First-principles data

[r²SCAN+rVV10 with HSE06 band edges] P21/m TiS3(10-1) on F-43m GaP(110): valence band offset ΔE_v (positive if lower in GaP) = 0.590 eV, conduction band offset ΔE_c (positive if lower in GaP) = -0.536 eV
[r²SCAN+rVV10 with HSE06 band edges] Cu2MgSiS4(010) on a Cu2CdSnTe4(103) substrate: valence band offset ΔE_v (positive if lower in Cu2CdSnTe4) = -0.783 eV, conduction band offset ΔE_c (positive if lower in Cu2CdSnTe4) = 1.81 eV
[r²SCAN+rVV10 with HSE06 band edges] Fm-3m SnTe(111) on F-43m GaAs(111)A, fit 3: valence band offset ΔE_v (positive if lower in GaAs) = 0.403 eV, conduction band offset ΔE_c (positive if lower in GaAs) = -0.648 eV
[r²SCAN+rVV10 with HSE06 band edges] P-4m2 InGaAs2(112) [zincblende (110)] on P-3m1 MgBr2(0001): valence band offset ΔE_v (positive if lower in MgBr2) = 2.98 eV, conduction band offset ΔE_c (positive if lower in MgBr2) = -1.92 eV